DFT results

compound, system, theory, remark, result
"θ-TaN(0001), with a full layer of NH in the places of the next N", "reaction Mo(CO)6 → Mo(CO)5* + CO, 10 Pa gas pressure, 0.89 nm² cell", transition-state theory on rev-vdW-DF2//r2SCAN+rVV10, "this method missed its lab check on sticking probabilities; a product has no bond to the surface, and might desorb; a structure isn't fully relaxed; its electronic state is in doubt", "log10 of the site-normalized net reaction rate in s⁻¹ at 150 °C, with competing channels neglected -11.5; log10 of the site-normalized net reaction rate in s⁻¹ at 250 °C, with competing channels neglected -9.0; log10 of the site-normalized net reaction rate in s⁻¹ at 350 °C, with competing channels neglected -7.4; log10 of the site-normalized net reaction rate in s⁻¹ at 450 °C, with competing channels neglected -6.1"
bare Pt(111), "reaction C5H4N* + H2O → pyridine + OH* at a full inhibitor layer of pyridine (bound by pyridine → C5H4N* + ½ H2; 4.2 per nm²), 1.67 nm² cell, gas at 10 Pa", transition-state theory on rev-vdW-DF2//r2SCAN+rVV10, r2SCAN+rVV10 missed its lab check on layers' densities and losses; the loss may only thin the layer, "log10 of the site-normalized net reaction rate in s⁻¹ at 150 °C, with competing channels neglected -15.2; log10 of the site-normalized net reaction rate in s⁻¹ at 250 °C, with competing channels neglected -12.1; log10 of the site-normalized net reaction rate in s⁻¹ at 350 °C, with competing channels neglected -10.0; log10 of the site-normalized net reaction rate in s⁻¹ at 450 °C, with competing channels neglected -8.5"
clean (100) surface of copper, "reaction C5H14NSi* → CH2* + C4H12NSi* at a full inhibitor layer of (dimethylamino)trimethylsilane (bound by SiMe3(NMe2) → SiC5H14N* + ½ H2; 2.0 per nm²), 1.01 nm² surface unit cell", transition-state theory on optB88-vdW//r2SCAN+rVV10, "r2SCAN+rVV10 missed its lab check on layers' densities and losses; an unconfirmed saddle; faster ways of decomposing weren't searched; the product can fall back, so it assumes a further step that takes 1 s; the products may lie far above their lowest places; with estimated vibrations", "log10 of the site-normalized net reaction rate in s⁻¹ at 150 °C, with competing channels neglected -13.2; log10 of the site-normalized net reaction rate in s⁻¹ at 250 °C, with competing channels neglected -10.7; log10 of the site-normalized net reaction rate in s⁻¹ at 350 °C, with competing channels neglected -9.0; log10 of the site-normalized net reaction rate in s⁻¹ at 450 °C, with competing channels neglected -7.7"
bare TiN(100), "reaction [C3H4F3S]* + MoCl5 → Cl* + [C3H4F3S]MoCl4 at a full inhibitor layer of CF3C2H4SH (bound by CF3C2H4SH → C3H4SF3* + ½ H2; 5.6 per nm²), less one molecule per cell,, 1.78 nm² cell, gas at 10 Pa", transition-state theory on optB88-vdW//r2SCAN+rVV10, "not checked against measurements; from a constrained structure, not a true saddle; in the adsorbed product the ligand only bridges to the surface; its electronic state is in doubt; other bonds change too; the top may be a constrained point on the way into the layer; with estimated vibrations", "log10 of the site-normalized net reaction rate in s⁻¹ at 250 °C, with competing channels neglected -10.2; log10 of the site-normalized net reaction rate in s⁻¹ at 400 °C, with competing channels neglected -8.5; log10 of the site-normalized net reaction rate in s⁻¹ at 550 °C, with competing channels neglected -7.3"
a-HfO2 with a surface OH coverage of 6.7 per nm², "reaction [C6H6N]* + GaCl3 → Cl* + [C6H6N]GaCl2 at a full inhibitor layer of aniline (bound by aniline + OH* → C6H6N* + H2O; 4.2 per nm²), 10 Pa gas pressure, 1.19 nm² cell", transition-state theory on HSE06-D3(BJ)//r2SCAN+rVV10, "not checked against measurements; from a constrained structure, not a true saddle; in the adsorbed product the ligand only bridges to the surface; one patch of a glass that a learned potential made; the top may be a constrained point on the way into the layer; with estimated vibrations", "log10 of the site-normalized net reaction rate in s⁻¹ at 150 °C, with competing channels neglected -0.2; log10 of the site-normalized net reaction rate in s⁻¹ at 250 °C, with competing channels neglected -0.4; log10 of the site-normalized net reaction rate in s⁻¹ at 350 °C, with competing channels neglected -0.5"
"Ru(0001), with a quarter layer of O in hcp hollows (2×2)", "reaction Hf(MeCp)2Me(OMe) → Hf(MeCp)2Me* + OMe* (Hf(MeCp)2Me(OMe) = methoxo(methyl)bis(methylcyclopentadienyl)hafnium), 1.01 nm² cell, gas at 10 Pa", transition-state theory on rev-vdW-DF2//r2SCAN+rVV10, "this method missed its lab check on sticking probabilities; a lower path may exist; crowded by its periodic images; the product can fall back, so it assumes a further step that takes 1 s; with estimated vibrations", "log10 of the site-normalized net reaction rate in s⁻¹ at 150 °C, with competing channels neglected 2.2; log10 of the site-normalized net reaction rate in s⁻¹ at 250 °C, with competing channels neglected -1.2; log10 of the site-normalized net reaction rate in s⁻¹ at 350 °C, with competing channels neglected -3.5; log10 of the site-normalized net reaction rate in s⁻¹ at 450 °C, with competing channels neglected -5.2"
bare W(110), "reaction AlCl3 → AlCl2* + Cl* at a full inhibitor layer of aniline (bound by aniline → C6H6N* + ½ H2; 2.7 per nm²), less one molecule per cell,, 1.48 nm² cell, gas at 10 Pa", transition-state theory on optB88-vdW//r2SCAN+rVV10, "not checked against measurements; the product can fall back, so it assumes a further step that takes 1 s; with estimated vibrations", "log10 of the site-normalized net reaction rate in s⁻¹ at 150 °C, with competing channels neglected -0.9; log10 of the site-normalized net reaction rate in s⁻¹ at 250 °C, with competing channels neglected -0.7; log10 of the site-normalized net reaction rate in s⁻¹ at 350 °C, with competing channels neglected -0.6"
a-Si3N4 surface bearing 4.3 NH2 groups and 4.3 NH groups per nm², "reaction [C5H7O2]* + Ru(cymene)(chd) → [C5H7O2]Ru(cymene)* + chd (Ru(cymene)(chd) = (1,3-cyclohexadiene)(p-cymene)ruthenium) at a full inhibitor layer of acetylacetone (enol) (bound by Hacac + NH2* → C5H7O2* + NH3; 3.4 per nm²), less one molecule per cell,, 10 Pa gas pressure, 1.16 nm² cell", transition-state theory on rev-vdW-DF2//r2SCAN+rVV10, "not checked against measurements; a spectator ligand has slipped on or left its metal; crowded by its periodic images; from a constrained structure, not a true saddle; its edge-sharing tetrahedra may be unusually reactive; one patch of a glass that a learned potential made; the products lie above the transition state; the slab has a lower form; with estimated vibrations", "log10 of the site-normalized net reaction rate in s⁻¹ at 150 °C, with competing channels neglected -23.4; log10 of the site-normalized net reaction rate in s⁻¹ at 250 °C, with competing channels neglected -19.0; log10 of the site-normalized net reaction rate in s⁻¹ at 350 °C, with competing channels neglected -16.1"